{"formula": "Sr2LaPd9", "sg": "P63/mmc", "xc": "r²SCAN", "average Bader volume of Sr [Å³]": 17.4, "average Bader volume of La [Å³]": 21.5, "average Bader volume of Pd [Å³]": 19.4}
{"formula": "C14H14O2S2", "sg": "P-1, #2", "xc": "r²SCAN+rVV10", "average Bader volume of C [Å³]": 9.8, "average Bader volume of H [Å³]": 6.6, "average Bader volume of O [Å³]": 14.3, "average Bader volume of S [Å³]": 25.7}
{"formula": "Ca3Al2TiO8", "sg": "P21", "xc": "r²SCAN", "average Bader volume of Ca [Å³]": 11.3, "average Bader volume of Al [Å³]": 3.4, "average Bader volume of Ti [Å³]": 6.7, "average Bader volume of O [Å³]": 13.8}
{"formula": "Nb2PtSn", "sg": "P4/mmm, #123", "xc": "r²SCAN", "average Bader volume of Nb [Å³]": 15.2, "average Bader volume of Pt [Å³]": 22.1, "average Bader volume of Sn [Å³]": 18.4}
{"formula": "C16H14INO", "sg": "P21", "xc": "r²SCAN+rVV10", "average Bader volume of C [Å³]": 10.8, "average Bader volume of H [Å³]": 6.5, "average Bader volume of O [Å³]": 15.8, "average Bader volume of N [Å³]": 14.3, "average Bader volume of I [Å³]": 47.8}
{"formula": "Rb2NbSe2S", "sg": "C2/m, #12", "xc": "r²SCAN+rVV10", "average Bader volume of Rb [Å³]": 29.7, "average Bader volume of Nb [Å³]": 16.3, "average Bader volume of Se [Å³]": 46.6, "average Bader volume of S [Å³]": 34.0}
{"formula": "Mg3Pd12Zn", "sg": "P4/mmm", "xc": "r²SCAN", "average Bader volume of Mg [Å³]": 5.3, "average Bader volume of Pd [Å³]": 17.8, "average Bader volume of Zn [Å³]": 11.2}
{"formula": "CaNb4O11", "sg": "P6322, #182", "xc": "r²SCAN", "average Bader volume of Ca [Å³]": 12.6, "average Bader volume of Nb [Å³]": 8.9, "average Bader volume of O [Å³]": 13.8}
{"formula": "Ca3SnBr8", "sg": "R-3m, #166", "xc": "r²SCAN+rVV10", "average Bader volume of Ca [Å³]": 13.8, "average Bader volume of Sn [Å³]": 23.2, "average Bader volume of Br [Å³]": 40.4}
{"formula": "Na3SnSiO4(BO3)", "sg": "P21/m, #11", "xc": "r²SCAN", "average Bader volume of Na [Å³]": 8.7, "average Bader volume of Sn [Å³]": 10.0, "average Bader volume of Si [Å³]": 2.8, "average Bader volume of B [Å³]": 1.8, "average Bader volume of O [Å³]": 16.8}
{"formula": "C26H20CoN10S2", "sg": "C2/m, #12", "xc": "r²SCAN+rVV10", "average Bader volume of Co [Å³]": 9.2, "average Bader volume of C [Å³]": 10.1, "average Bader volume of N [Å³]": 13.4, "average Bader volume of H [Å³]": 6.3, "average Bader volume of S [Å³]": 33.4}
{"formula": "Ba2Ca(VO)2(PO4)4", "sg": "Pc", "xc": "r²SCAN", "average Bader volume of Ba [Å³]": 24.3, "average Bader volume of Ca [Å³]": 11.7, "average Bader volume of V [Å³]": 6.5, "average Bader volume of P [Å³]": 2.8, "average Bader volume of O [Å³]": 15.1}